Task: estimate the hybrid DFT (HSE06) result for SnZnN2 in P-4m2.
Answer: calculated smallest valence-to-conduction band separation at the same k-point 1.09 eV and calculated electronic band gap E_g with SOC included 1.09 eV